First-principles data

Q: What does transition-state theory on rev-vdW-DF2//r²SCAN+rVV10 give for the reaction O-H* + MoCl5 → O-MoCl4* + HCl at a full inhibitor layer of iodoethane (bound by EtI + H* → C2H5* + HI; 4.5 per nm²), less one molecule per cell, on amorphous Al2O3 with 7.2 OH per nm² (1.11 nm² cell, gas at 10 Pa) (remark: not checked against measurements; one patch of a glass that a learned potential made; the slab has a lower form; with estimated vibrations)?
A: The log10 of net reaction events per site per second at 250 °C, disregarding competing reactions is -2.3, the log10 of net reaction events per site per second at 400 °C, disregarding competing reactions is -2.0 and the log10 of net reaction events per site per second at 550 °C, disregarding competing reactions is -1.8.

Task: estimate the PBEsol + Landauer transport result for carbon interstitial in the asymmetric 61.9° (1 $\bar{5}$ 5)/($\bar{7}$ $\bar{1}$ 1) coincidence boundary (Σ17) of bcc molybdenum (site 48 of 64, sorted from most to least stable with an ML potential, 0.71 solute atoms nm⁻²) (remark: the same calculation in r2SCAN missed its lab check on pure metals' clean boundaries).
Answer: increase in resistance-area product over the clean boundary 0.064 fΩ m², RA product 0.963 fΩ m², 1 − T̄ for electrons incident from the (1 $\bar{5}$ 5) grain (T̄ = mean transmission probability) 53.3 %, 1 − T̄ for electrons incident from the ($\bar{7}$ $\bar{1}$ 1) grain (T̄ = mean transmission probability) 55.6 % and Landauer conductance per unit area 0.5660 ×10¹⁵ S/m²